Simulation summary

* the reaction Ru(chd)(CO)3* → Ru(CO)3* + chd* on Ru(10-11), chd: 1,3-cyclohexadiene: harmonic transition-state theory on r²SCAN+rVV10//rev-vdW-DF2 (remark: the same calculation in rev-vdW-DF2 missed its lab check on barriers; the saddle has no imaginary mode on a rigid slab; the barrier may be too low, as DFT didn't follow the whole path; an earlier saddle may be higher) log10(kf/s⁻¹) at 200 °C 9.6, log10(kf/s⁻¹) at 300 °C 10.1, log10(kf/s⁻¹) at 400 °C 10.5, reactive sticking coefficient at 300 °C (log10) 0.0
* reaction Ti(N(CH3)2)Cp(NH)* → Ti(N(CH3)2)(Cp)* + NH* on N/Ti-terminated TiN(100): harmonic transition-state theory on optB88-vdW//rev-vdW-DF2 (remark: the same calculation in rev-vdW-DF2 missed its lab check on barriers) log10(kf/s⁻¹) at 200 °C -11.7, log10(kf/s⁻¹) at 300 °C -7.3, log10(kf/s⁻¹) at 400 °C -4.1, log10 of the reverse reaction rate per site in s⁻¹ at unit coverages and 300 °C 8.2